First-principles data

CdHg2Se5Zn2 (space group R3m) | PET-MAD-S 1.6 (machine-learned potential) | shear modulus (Hill average) 18.15 GPa | Young's modulus (Hill average) 48.69 GPa | elastic constant C11 76.34 GPa | elastic constant C12 37.21 GPa | elastic constant C13 34.67 GPa | elastic constant C33 96.63 GPa
Pt2SSe3 (space group C2/m) | rev-vdW-DF2 | energy of formation -0.40 eV/atom